We ran r2SCAN+SOC on the WCuAl$_{4}$(110) surface (Cmme) (4.5 Å thick layer) and found that its mean density of states in a window of roughly ±0.2 eV centred on E$_{F}$ is 0.533 states/eV per atom.